DFT results

extra O atom at an interstitial site near the amorphous Al2O3/amorphous SiO2 interface, 4.7 Å into the amorphous Al2O3 from interface 1, bonded to 2 Al + 1 O at charge +1, bonded to 3 Al at charge -2 by HSE (remark: one site in one model; the glass itself may hold the carrier; includes a wider rearrangement of the stack; its depth differs with its charge; this method missed its lab check) => (+1/0) charge transition level above the a-Al2O3 VBM 0.04 eV, depth of the (+1/0) defect level below the conduction band edge of amorphous Al2O3 5.39 eV, (+1/0) charge transition level above the a-SiO2 VBM 0.56 eV, depth of the (+1/0) defect level below the conduction band edge of amorphous SiO2 6.91 eV